First-principles data

| formula | space group | system | theory | result |
|---|---|---|---|---|
| RbPaS3 | Pm-3m | - | DD-r2SCANH with spin-orbit coupling | theoretical band gap 2.03 eV |
| Ni3Ga | Fm-3m | no spin | r2SCAN | volume 11.1 Å³/atom |
| tetragonal ThRhAsN | P4/nmm | - | r2SCAN | formation energy -1.42 eV/atom |
| orthorhombic CuTeSeBr | P2_12_12_1 | - | HSE06 | theoretical band gap 1.57 eV |